- tetragonal P42/nmc HfO$_2$ co-doped with Sc on 6.25% of cation sites and F on 3.12% of anion sites, unstressed, disorder represented by a single Hf$_{30}$Sc$_2$O$_{62}$F$_2$ quasirandom cell: r2SCAN+rVV10 effective coordination number of F 2.3, mean bond length of F 2.142 Å
- monoclinic (P21/c) HfO2 with N on 3.12% of the anion sites and F on 3.12% of the anion sites, stress-free, Hf32O60N2F2 cell: r2SCAN+rVV10 effective coordination number of F 2.9, mean bond length of F 2.206 Å
- monoclinic (P21/c) HfO2 with Al on 12.5% of the cation sites and F on 6.25% of the anion sites, stress-free, one quasi-random Hf28Al4O60F4 cell: r2SCAN+rVV10 effective coordination number of F 2.1, mean bond length of F 2.083 Å